Task: estimate the DFT (r2SCAN) result for Ce on Ti's site in tetragonal PbTiO3 [P4mm].
Answer: nearest-neighbour Ce–O distance, charge state +2 2.16 Å, displacement of Ce from the lattice site in charge state +2 0.04 Å, nearest-neighbour Ce–O distance, charge state -1 2.16 Å and displacement of Ce from the lattice site in charge state -1 0.14 Å

Q: What does DFT (r2SCAN) give for a substitutional Ce impurity at the Al site in rhombohedral perovskite LaAlO3?
A: The nearest-neighbour Ce–O distance, charge state +1 is 2.12 Å, the displacement of Ce from the lattice site in charge state +1 is 0.00 Å, the nearest-neighbour Ce–O distance, charge state 0 is 2.17 Å and the displacement of Ce from the lattice site in charge state 0 is 0.00 Å.

Task: estimate the DD-RSH-CAM result for a substitutional Ce impurity at the Mg site in MgZnO2 [Pmc21] (ordered alloy).
Answer: nearest-neighbour Ce–O distance, charge state +2 2.07 Å, displacement of Ce from the lattice site in charge state +2 0.11 Å, nearest-neighbour Ce–O distance, charge state +1 2.22 Å and displacement of Ce from the lattice site in charge state +1 0.06 Å